crystal, space group, theory, atomic volume [Å3/atom]
Hg4SeTe4Zn, No. 119, PET-OMAD-S (machine-learned potential), 32